compound; system; functional; remark; segregation energy relative to the equivalent site in bulk Al₃Sc (negative if bound), most stable site [eV]
phosphorus on the Al sublattice at the Σ5 (310)[001] symmetric tilt grain boundary in L1₂-ordered Al₃Sc; with 0.95 solute atoms per square nanometre; DFT-PBEsol; not checked against measurements; -1.00